Simulation summary

crystal	space group	theory	result
BaAg2O2	I41/amd	PBEsol, with HSE06's band energies	hole transport lifetime τ$_{tr}$ 7 fs; hole mobility parallel to the c axis of a uniaxial crystal 9 cm²/(V s); full-matrix-element hole mobility along the axis where it is largest 9 cm²/(V s); absolute value of the Seebeck coefficient S at p = 10¹⁸ cm⁻³ (p-type, same model) 530 μV/K; HSE06 valence-band density-of-states mass 1.35 m_e; ab-plane electron mobility μ$_e$ for tetragonal, trigonal or hexagonal symmetry 8 cm²/(V s)
Al$_5$As$_3$Se$_3$	Pmm2	PBEsol, with HSE06's band energies	hole transport lifetime τ$_{tr}$ 5 fs; full-matrix-element hole mobility along the axis where it is largest 22 cm²/(V s); absolute value of the Seebeck coefficient S at p = 10¹⁸ cm⁻³ (p-type, same model) 530 μV/K; HSE06 valence-band density-of-states mass 2.31 m_e; electron mobility weighted by the density-of-states effective mass to the power 3/2 84 cm²/(V s); μ(m*$_{DOS}$/m$_0$)^(3/2) for holes 31 cm²/(V s)